Compound  Symmetry  Case  Theory  Remark  Surface energy γ [J/m²]
Sc2TeSe  R-3m  (11-20) slab, film thickness 13.8 Å  PET-OMAD-S (machine-learned potential)  -  0.87
In3Al2As4Sb  Imm2  (010) slab, film thickness 8.5 Å  PBEsol  -  0.60
Ti4SiC2Sb  P-6m2  (11-20) slab, film thickness 4.7 Å  r2SCAN+SOC  doubtful: it includes the strain energy of another functional's geometry  2.01
Mn3Ge  Pm-3m  (311) slab, film thickness 6.5 Å  optPBE-vdW  doubtful: it includes the strain energy of another functional's geometry  1.90
MgRuNiAl  F-43m  (110) surface, 16.8 Å film  HSE12  doubtful: it includes the strain energy of another functional's geometry  2.04
CsMnBr3 (cesium manganese tribromide)  P6_3/mmc  (10-10) slab, film thickness 6.5 Å  r2SCAN  not the ground state  0.11
Pb4SnS2Se3  Cm  (010) slab, film thickness 4.2 Å  PET-OMat-S (machine-learned potential)  -  0.16
Zr2RhAu6  C2/m  (001) slab, film thickness 6.2 Å  PBEsol  -  1.76
ScCo2ZnGe2  P-3m1  (11-20) slab, film thickness 5.9 Å  r2SCAN  -  1.70
Cd5S2Se3  I-4m2  (100) slab, film thickness 6.3 Å  r2SCAN  -  0.43
AgAuCuSn  P2_1/m  (010) slab, film thickness 9.0 Å  PBEsol  -  0.90
TaRh  Pmma  (100) surface, 20.4 Å film  PBEsol+SOC  -  2.54